{"formula": "the gas-phase ion-pair formation e⁻ + c-C4H6F2 → C4H6F⁺ (SMILES F[C]1CCC1) + F⁻ + e⁻", "case": "parent molecule: 1,1-difluorocyclobutane", "xc": "ωB97M-V//ωB97X-D3(BJ)", "remark": "not checked against measurements", "thermochemical threshold energy at 0 K [eV]": 8.92}
{"formula": "the gas-phase protolysis GeCl4 + HCOOH → GeCl3OCHO + HCl", "xc": "transition-state theory with Eckart tunneling on r²SCAN-D4//ωB97X-D3(BJ)", "remark": "the same calculation in ωB97M-V missed its lab check on rates", "log10 of the rate constant in cm³ molecule⁻¹ s⁻¹ (100 °C, high-pressure limit)": -22.7, "log10 of the rate constant in cm³ molecule⁻¹ s⁻¹ (200 °C, high-pressure limit)": -21.0, "log10 of the rate constant in cm³ molecule⁻¹ s⁻¹ (300 °C, high-pressure limit)": -19.8, "log10 of the rate constant in cm³ molecule⁻¹ s⁻¹ (400 °C, high-pressure limit)": -18.9}
{"formula": "gas-phase reaction SiCl(CH3)3 + N2H4 → SiCl(CH3)2(NHNH2) + CH4", "xc": "CCSD(T)//ωB97X-D3(BJ)", "reaction enthalpy at 298 K [kJ/mol]": -65.3}
{"formula": "the reaction Cu(CH3CH(CH3)NC(CH3)NC(CH3)CH3)* → Cu* + CH3CH(CH3)NC(CH3)NC(CH3)CH3* on Cu(111)", "xc": "RPBE//rev-vdW-DF2", "activation barrier from the adsorbed reactant [eV]": 2.33}
{"formula": "Al2O3 with an amorphous structure", "case": "reaction Al-O + HBr → Al-Br + H-O of one molecule with one Al-O bond, one bond chosen as representative, 1.74 Å long, coordination 4 O at the attacked Al and 3 Al at the leaving O, angles to the bond at that O 114° and 116°", "xc": "transition-state theory on r²SCAN+rVV10", "remark": "not checked against measurements; a learned potential made the glass; other bonds change too; the search is unsure in glasses with a metal; the highest of 2 saddles; the attacked bond doesn't fully break; a higher saddle may lie on the way; the search may have missed a lower form; no tunnelling or back reaction", "log10 of the rate per bond in s⁻¹ (in equilibrium with the gas at 1 bar, 400 °C)": -15.9, "log10 of the rate per bond in s⁻¹ (in equilibrium with the gas at 1 bar, 900 °C)": -6.9}
{"formula": "gaseous bis(1-dimethylamino-2-methyl-2-propoxo)germanium (Ge(dmamp)2)", "case": "C atom (bonded to 2 H, N and C; C-N 1.46 Å, C-C 1.54 Å), isolated gas-phase molecule", "xc": "RPBE ΔSCF on r²SCAN+rVV10 geometries", "core-level C 1s binding energy (from the vacuum level, calibrated to one measured line) [eV]": 290.61, "core-level C 1s binding-energy shift (relative to C bonded to 4 H in gaseous CH4) [eV]": -0.23}
{"formula": "AlN", "case": "C-H pair (C_N–H_i), lowest formation energy configuration for each q", "xc": "DD-r²SCAN", "remark": "not checked against measurements", "relaxation volume (charge 0) [Å³]": 4.8, "slope of the formation energy with tensile biaxial strain in the (001) plane (charge 0) [meV/%]": -81, "slope of the formation energy with tensile strain under uniaxial stress along [100] (charge 0, minimum over orientations) [meV/%]": -59, "slope of the formation energy with tensile strain under uniaxial stress along [100] (charge 0, maximum over orientations) [meV/%]": -14}
{"formula": "V_Se defect in a suspended 1T-SnSe2 monolayer", "xc": "dielectric-dependent range-separated hybrid r²SCAN", "remark": "such values missed their lab check", "transition level above valence band (+2/+1) [eV]": 0.94, "transition level below conduction band (+2/+1) [eV]": 1.42, "transition level relative to the vacuum level (+2/+1) [eV]": -6.11, "transition level above valence band (+1/0) [eV]": 1.28, "transition level below conduction band (+1/0) [eV]": 1.08, "transition level relative to the vacuum level (+1/0) [eV]": -5.77}